DFT results

Fe2PtNi(100) (#139), slab thickness = 7.3 Å | PBEsol+DMFT | largest long-lived d-shell local moment in the paramagnetic state 2.856 Bohr magnetons | max. instantaneous d moment 2.975 Bohr magnetons
RaTe (Fm-3m), (110) surface, 12.6 Å film | HSE06 | surface formation energy 0.50 J m-2
Au5Zn4Al(110) (#123), slab thickness = 8.9 Å | HISS | calculated bandgap energy 0.00 eV
ordered W0.25Mo0.75S0.5Se1.5 (#25), iron replacing molybdenum (site 2 of 3), substitution level 1/6 | SevenNet-0 (machine-learned potential) (remark: doubtful: it includes the strain energy of another functional's geometry) | ΔE_sub 2.00 eV